Calculated properties

* rhombohedral Pb3SnSe4 in No. 166: HSE unit cell dimension a 4.333 angstrom, cell length c 42.52 angstrom, mass density 7.610 g/cm^3, average nearest-neighbor distance 3.057 angstrom
* InAl2C in R-3m: GGA-PBEsol min. optical phonon freq. at Γ (imag. as negative) 39.15 1/cm
* trigonal Zr3S2Se2Te2 in No. 156, ordering with P3m1 symmetry, 33% of pairs unlike: r2SCAN+D3(BJ) calculated band gap 0.00 eV
* orthorhombic TiNiSi4 in No. 22, in the unit cell of TiNiGe4: MS1 calculated band gap 0.00 eV